When CdS2Sn [P3m1, #156] is calculated with PBEsol, the frequency of the lowest Γ-point optical mode (negative values denote imaginary frequencies) is 48.05 cm^-1.
When Au2PtY [P4/mmm, #123] is calculated with HSE06, the frequency of the lowest Γ-point optical mode (negative values denote imaginary frequencies) is 59.42 cm^-1.
When hexagonal ZrO [P-62m] (+3.6% shear strain between [0001] and [1-100]) is calculated with PET-OMat-S (machine-learned potential), the frequency of the lowest Γ-point optical mode (negative values denote imaginary frequencies) is 191.7 cm^-1.
When Ag2F2Pb2SeTe [P4mm, #99] is calculated with AM05, the frequency of the lowest Γ-point optical mode (negative values denote imaginary frequencies) is 42.69 cm^-1.
When Cr2Mn3Al [P4/mmm] is calculated with PET-OMat-S (machine-learned potential), the frequency of the lowest Γ-point optical mode (negative values denote imaginary frequencies) is 134.6 cm^-1.
When B2BrI5 [Pm, #6] (4 GPa) is calculated with rVV10, the frequency of the lowest Γ-point optical mode (negative values denote imaginary frequencies) is 45.56 cm^-1.
We ran PBEsol on Ag2CeCl6Cs [R3, #146] and found that its frequency of the lowest Γ-point optical mode (negative values denote imaginary frequencies) is 39.40 cm^-1.
We ran GFN1-xTB (tight binding) on Sn2GeSi [P-4m2] and found that its frequency of the lowest Γ-point optical mode (negative values denote imaginary frequencies) is 17.89 cm^-1.
We ran HSE06 on TaAu [P4/nmm] (+2.4% uniaxial strain along [100], other dimensions held) and found that its frequency of the lowest Γ-point optical mode (negative values denote imaginary frequencies) is 38.03 cm^-1.
When Ba4Cl5Sb [Immm, #71] (lattice parameters set to Ba4AsCl5 values) is calculated with r2SCAN, the frequency of the lowest Γ-point optical mode (negative values denote imaginary frequencies) is 18.62 cm^-1, the mean electronic dielectric constant ε_∞ is 3.825 and the direction-averaged n(0) is 1.956.
In experiments on unstrained AsBiO4 (tetrarooseveltite, scheelite type, I41/a), the refractive index is 2.2 (at 589 nm, mean index). When AsBiO4 [I4_1/a, #88] ((110) plane strained biaxially by -0.5%) is calculated with PBEsol, the frequency of the lowest Γ-point optical mode (negative values denote imaginary frequencies) is 80.05 cm^-1, the mean electronic dielectric constant ε_∞ is 5.540 and the direction-averaged n(0) is 2.354.
We ran HISS on Ta3Cu2 [I4/mmm] and found that its frequency of the lowest Γ-point optical mode (negative values denote imaginary frequencies) is 102.3 cm^-1.
We ran PET-MAD-S 1.6 (machine-learned potential) on TlSe-type GaInTe2 [I4/mcm, #140] ((110) plane strained biaxially by +2%) and found that its frequency of the lowest Γ-point optical mode (negative values denote imaginary frequencies) is -31.34 cm^-1.
We ran PBEsol on AsAuSr2 [R-3m, #166] and found that its frequency of the lowest Γ-point optical mode (negative values denote imaginary frequencies) is 62.44 cm^-1.
We ran r2SCAN on double perovskite Cs2NaScBr6 [Fm-3m] and found that its frequency of the lowest Γ-point optical mode (negative values denote imaginary frequencies) is 18.68 cm^-1, its mean electronic dielectric constant ε_∞ is 3.103, its direction-averaged n(0) is 1.762 and its linear birefringence (e-ray index minus o-ray index) is 0.000.
When HfNb2WN4 [Pmm2] is calculated with SevenNet-0 (machine-learned potential), the frequency of the lowest Γ-point optical mode (negative values denote imaginary frequencies) is -47.37 cm^-1.